FeP4 [C2221], holes
functional: r²SCAN+SOC
remark: The undoped crystal's own electrons and holes change the coefficient by 10 μV/K or more up to 10¹⁸ per cm³ at 900 K, and the second set's often at heavier doping and lower temperature too. Those values hang on the gap, and on giving electrons and holes the same relaxation time. r2SCAN usually makes a gap too narrow. HSE06 gives these bands a gap of 1.81 eV
absolute Seebeck coefficient S(T = 600 K) at doping level N = 1e+18 cm⁻³: 677 μV K⁻¹
absolute Seebeck coefficient S(T = 600 K) at doping level N = 1e+19 cm⁻³: 479 μV K⁻¹
absolute Seebeck coefficient S(T = 600 K) at doping level N = 1e+20 cm⁻³: 285 μV K⁻¹
absolute Seebeck coefficient S(T = 600 K) at doping level N = 1e+21 cm⁻³: 118 μV K⁻¹

Ti2GaC MAX phase [P6_3/mmc]
functional: DFT-r2SCAN
electron–phonon mass-enhancement parameter λ: 0.19
share of the total EPC constant due to the three lowest-frequency phonon branches: 20 %
SC transition temperature (Tc): 0.00 K
anisotropic T_c: 0.00 K
electronic heat capacity coefficient renormalised by electron-phonon coupling: 3.6 mJ/(K² mol of formula units)
sum of the spin-up and spin-down DOS at the Fermi energy: 0.32 per eV per atom

orthorhombic magnesium cadmium sulfide (Mg2CdS3) [Fdd2]
functional: DFT-r2SCAN
maximum TSM electromechanical coupling k²: 4.8 %
maximum effective transverse piezoelectric coefficient e_31,f: 0.32 C/m²
largest energy harvesting figure of merit e_31,f²/ε: 1.6 GPa

rhombohedral silver platinum fluoride (Ag2PtF6) [R-3], valence-band holes
functional: HSE06+SOC
remark: The holes are so heavy that they may hop rather than move in bands, which the calculation assumes
(PF/τ)_max (300 K): 8.4 ×10¹⁰ W/(m K² s)
(PF/τ)_max (600 K): 7.7 ×10¹⁰ W/(m K² s)
(PF/τ)_max (900 K): 7.0 ×10¹⁰ W/(m K² s)

tetragonal yttrium ruthenium germanide (YRu2Ge2) [I4/mmm]
functional: DFT-r2SCAN
critical temperature for superconductivity with Coulomb parameter μ* = 0.10: 0.00 K
critical temperature for superconductivity with Coulomb parameter μ* = 0.16: 0.00 K

tetragonal nickel rhodium arsenide (NiRhAs) [P4/nmm]
functional: DFT-r2SCAN
formation energy from the elements: -0.43 eV atom⁻¹

rhombohedral strontium indium rhodium oxide (Sr2InRh3O8) [R3m], at 600 K
functional: DFT-r2SCAN
lattice thermal conductivity along the a axis: 2.0 W m⁻¹ K⁻¹
b-direction phonon thermal conductivity k_ph: 2.0 W m⁻¹ K⁻¹
lattice thermal conductivity along the c axis: 0.83 W m⁻¹ K⁻¹

monoclinic Ba2GeSe4 [P2_1/m], at 300 K
functional: r²SCAN+rVV10
phonon frequency below which 50% of the heat is carried for a grain size of 100 nm: 30 1/cm
phonon frequency below which 90% of the heat is carried for a grain size of 100 nm: 114 1/cm